formula & symmetry & theory & calculated E_gap [eV] \\
\hline
Rb2AuCuO2 & C2/m & B3LYP & 2.62 \\